1. Ca2CoNi3 (C2/m), on the lattice of Ca2CoPt3: PET-OMat-S (machine-learned potential) bulk elastic modulus 43 GPa
2. orthorhombic Nb5Sb (Cmmm): PET-OMat-S (machine-learned potential) bulk elastic modulus 163 GPa